Simulation summary

According to r²SCAN, LaBiOSeS in No. 129 has a density of 6.51 g/cm³, an energy above competing phases of -2 meV/atom and a cohesive energy of 4.85 eV/atom. According to r²SCAN, Mg₂MnVO₄ in No. 10 has a density of 4.64 g/cm³, an energy above competing phases of 65 meV/atom and a cohesive energy of 5.34 eV/atom. According to r2SCAN+rVV10, Cu₄HfO₄ in No. 54 has a density of 7.29 g/cm³, an energy above competing phases of 99 meV/atom and a cohesive energy of 5.39 eV/atom. According to r²SCAN, TaNiB in P-62m has a density of 12.73 g/cm³, an energy above competing phases of 72 meV/atom, a cohesive energy of 6.87 eV/atom and a states at Fermi level of 0.27 per eV per atom. At the r²SCAN level, RbPO₃ in No. 14 shows a density of 3.29 g/cm³, an energy above competing phases of -85 meV/atom and a cohesive energy of 4.98 eV/atom. At the r2SCAN+rVV10 level, Cr2Mo2Te5 in P-1 shows a density of 6.98 g/cm³, an energy above competing phases of 43 meV/atom, a cohesive energy of 3.88 eV/atom and a states at Fermi level of 0.42 per eV per atom. According to r²SCAN, Ca3ScAlSb4 in P1 has a density of 4.26 g/cm³, an energy above competing phases of 58 meV/atom and a cohesive energy of 3.66 eV/atom. At the r²SCAN level, LuCoC in No. 123 shows a density of 9.54 g/cm³, an energy above competing phases of 65 meV/atom, a cohesive energy of 5.88 eV/atom and a states at Fermi level of 0.30 per eV per atom. According to r2SCAN+rVV10, Sc₂Te₃ in No. 71 has a density of 5.24 g/cm³ and a cohesive energy of 4.59 eV/atom. In the lab, Sc2Te3 (phase not stated) shows a density of 5.29 g/cm³ and a cohesive energy of 4.38 eV per atom (heats of formation). At the r²SCAN level, Ti₄O₃N₂ in No. 71 shows a density of 4.70 g/cm³, a cohesive energy of 6.45 eV/atom and a states at Fermi level of 0.473 per eV per atom. According to r2SCAN+U, MgW₃O₈ in No. 12 has a density of 8.58 g/cm³ and an energy above competing phases of 24 meV/atom. According to r2SCAN+U, rhombohedral Li₃Fe₂(PO₄)₃ has a density of 3.07 g/cm³ and an energy above competing phases of 6 meV/atom. At the r²SCAN level, ScPt in No. 166 shows a density of 10.30 g/cm³, an energy above competing phases of 313 meV/atom, a cohesive energy of 5.86 eV/atom and a states at Fermi level of 0.52 per eV per atom. According to r2SCAN+rVV10, Ga5As4P in P63/mmc has a density of 5.06 g/cm³, an energy above competing phases of 260 meV/atom, a cohesive energy of 3.29 eV/atom and a states at Fermi level of 0.32 per eV per atom. At the r2SCAN+U level, Ac₂FeAlO₆ in No. 155 shows a density of 8.70 g/cm³ and an energy above competing phases of 10 meV/atom. According to r2SCAN+rVV10, TiRuTeO7 in Pmn21 has a density of 5.14 g/cm³, an energy above competing phases of 189 meV/atom, a cohesive energy of 5.01 eV/atom and a states at Fermi level of 0.11 per eV per atom. At the r²SCAN level, Mn₃PdC in No. 221 shows a density of 7.41 g/cm³, a cohesive energy of 4.50 eV/atom and a states at Fermi level of 0.409 per eV per atom. According to r²SCAN, Al2MoO5 in P63/mmc has a density of 4.13 g/cm³, an energy above competing phases of 181 meV/atom and a cohesive energy of 6.06 eV/atom. According to r²SCAN, HfSn3 in Cmmm has a density of 8.60 g/cm³, an energy above competing phases of 44 meV/atom, a cohesive energy of 4.19 eV/atom and a states at Fermi level of 0.33 per eV per atom. According to r²SCAN, Ti₂RuSi in No. 157 has a density of 6.35 g/cm³, an energy above competing phases of 68 meV/atom, a cohesive energy of 5.87 eV/atom and a states at Fermi level of 0.38 per eV per atom. At the r2SCAN+U level, LaThMo2O7 in Imma shows a density of 7.45 g/cm³ and an energy above competing phases of 61 meV/atom. At the r²SCAN level, ordered Zr₂.₅Ti₀.₅N in No. 63 shows a density of 6.33 g/cm³, an energy above competing phases of 23 meV/atom, a cohesive energy of 6.37 eV/atom and a states at Fermi level of 0.56 per eV per atom. At the r2SCAN+U level, rhombohedral BiFeO3 in R3c shows a density of 8.30 g/cm³ and an energy above competing phases of 4 meV/atom. As measured, it has a density of 8.31 g/cm³ (polycrystal, pycnometer). At the r2SCAN+U+rVV10 level, Pb₉Ti₅O₂₈ in No. 2 shows a density of 8.19 g/cm³ and an energy above competing phases of 22 meV/atom.